Computed values

Tl3CoCl6 [R-3]
functional: r²SCAN+U
maximum atomic magnetic moment μ_max: 2.58 Bohr magnetons
magnetization: 0.09 T
unsigned degree of spin polarisation at EF: 67 %
energy of the lowest non-ferromagnetic order relative to the ferromagnetic state: 49 meV per magnetic atom

Cs3NiO2(O2)2 [P-1]
functional: r²SCAN+U
E_form: -1.10 eV atom⁻¹

Mn3CuC [Pm-3m]
functional: r²SCAN
maximum atomic magnetic moment μ_max: 3.10 Bohr magnetons
magnetization: 0.00 T
unsigned degree of spin polarisation at EF: 0.0 %
energy of the lowest non-ferromagnetic order relative to the ferromagnetic state: -4.8 meV per magnetic atom

ScCu2Ge2 [I4/mmm]
functional: r²SCAN
G-modulus: 55 GPa
Young's modulus: 143 GPa

tungsten triselenide (WSe3) [Ama2]
functional: r²SCAN+rVV10
net magnetic moment μ: 0.00 μB per atom

KMoF4 [C2/m]
functional: r²SCAN
largest altermagnetic splitting between spin-up and spin-down bands: 0.02 eV
average AM spin splitting: 0.004 eV
energy gain of the most stable altermagnetic configuration over the lowest non-altermagnetic one: 0.0 meV per magnetic atom

RaIrF6 [R-3]
functional: r²SCAN
remark: the magnetic order is undecided
net magnetic moment μ: 0.12 μB per atom

Sr3Ir4Zn8 [I4/mmm]
functional: PBE
net magnetic moment μ: 0.00 μB per atom